Calculated properties

formula  system  method  remark  1σ spread of the O K-edge absorption centroid over 32 sites [eV]  O K-edge XAS centroid (528–548 eV, 1 eV broadening, calibrated to the measured ZnO peak), averaged over the 10 sites bonded to 2 Ga and 1 Zn [eV]  O K-edge XAS centroid (528–548 eV, 1 eV broadening, calibrated to the measured ZnO peak), averaged over the 6 sites bonded to 2 Ga and 2 Zn [eV]  normalized first moment of the O K-edge absorption spectrum over 528–548 eV (1 eV broadening, calibrated to the measured ZnO peak, 4-site average for O bound to 3 Ga) [eV]  O K-edge XAS centroid (528–548 eV, 1 eV broadening, calibrated to the measured ZnO peak), averaged over the 6 sites bonded to 1 Ga and 2 Zn [eV]  O K-edge XAS centroid (528–548 eV, 1 eV broadening, calibrated to the measured ZnO peak), averaged over the 5 sites bonded to 1 Ga and 3 Zn [eV]
amorphous Ga-Zn oxide (Ga:Zn = 1:1)  O atom (of those within 4 Å) whose 1s level changes most at an O vacancy (charge 0)  r²SCAN with a full core hole  such values missed their lab check; a learned potential made the glass; some sites include a lasting rearrangement of the glass  0.19  538.66  538.84  538.79  538.72  538.61